First-principles data

V2AlC MAX phase in No. 194, C 1s core level, reference: graphite, in space group 194
functional: r2SCAN
core-level binding energy referenced to the Fermi level: 282.48 eV
core-level shift: -1.92 eV
initial-state term of the binding energy shift ΔEB: -0.77 eV
screening contribution to ΔEB: -1.15 eV